- MgNiSn (space group Pnma): DFT-r2SCAN formation energy from the elements -0.28 eV per atom
- ThOs2Ge2 (space group I4/mmm): DFT-r2SCAN formation energy from the elements -0.49 eV per atom
- Y2Ni2Pt5Al (space group P4/mbm): DFT-r2SCAN formation energy from the elements -0.92 eV per atom
- HfZr3Al8 (space group P3m1): DFT-r2SCAN formation energy from the elements -0.58 eV per atom